DFT results

According to rev-vdW-DF2, Lu3S2 [R-3m] has a calculated bandgap energy of 0.00 eV.
According to GW (G0W0 from HSE06), KRbAl2Te4 [P2/m] has a calculated bandgap energy of 3.23 eV.
According to HSE, PdSrP [I4_1md] (uniaxially strained by -1.5% along [100]) has a calculated bandgap energy of 0.00 eV.
At the HSE level, Pd2AuIn3 [P-3m1] shows a calculated bandgap energy of 0.00 eV.
According to PBE0-1/3, SnHfS4 [P3m1] ((0001) in-plane biaxial strain of +1.5%, no out-of-plane cell relaxation) has a calculated bandgap energy of 3.24 eV.
At the vdW-DF-cx level, ZrHf3CN3 [Pm-3m] ((110) biaxial strain, ε = +1.6%) shows a calculated bandgap energy of 0.00 eV.
According to DSH, ordered SrTe0.25Se0.75 [P4/mmm] has a calculated bandgap energy of 3.40 eV.
At the HSE level, CaKAt3 [P6_3/mmc] shows a calculated bandgap energy of 3.15 eV.